LaYO3 [C2/m] by DFT (LDA) (remark: doubtful: the cell and its end members may not have kept one structure) => energy of mixing from La2O3 and Y2O3 in the P-3m1 structure 27.75 meV/atom